First-principles data

PBE run on Sc2TaNbN4 (P-6m2), (11-20) surface, 4.6 Å film finished: mean nearest-neighbor separation = 2.026 Å, z_max − z_min of the slab's atomic positions = 3.091 Å, minimum interatomic distance = 1.934 Å
HSE06@PBE run on K5RbCl6 (C2/m, no. 12) finished: calculated direct gap E_g,dir = 6.540 eV